Simulation summary

| compound | space group | system | theory | result |
|---|---|---|---|---|
| K5AgO2Se | P4/mmm | +2% uniaxial strain along [001] | PET-OMat-S+D3(BJ) (machine-learned potential) | elastic strain energy 1.764 meV atom⁻¹; uniaxial tensile stress (negative in compression) 0.936 GPa |
| AgBC4P4 | P-43m | - | HSE06 hybrid DFT | calculated density 1.734 g/cm^3; average nearest-neighbor distance 1.641 Å; unit-cell parameter a 6.530 Å; average first-shell bond length around the P site 1.537 Å |